Simulation summary

bimolecular gas-phase exchange MoBr4 + SiH2Cl2 → MoHBr3 + SiHBrCl2 | r²SCAN-D4//ωB97X-D3(BJ) (remark: not checked against measurements; part of the path wasn't followed, so the barrier may be higher) | transition-state enthalpy at 298 K (relative to the separated reactants, triplet path): 87.9 kJ/mol
the gas-phase oxidative addition Ru(C6H6) + CH4 → RuH(C6H6)(CH3) | ωB97M-V//ωB97X-D3(BJ) (ωB97X-V for some structures) (remark: this method missed its lab check on activation energies; spin-contaminated; a lower saddle may exist; a far lower saddle may exist) | transition-state enthalpy at 298 K (relative to the separated reactants, singlet path, step 2 of 2): 17.9 kJ/mol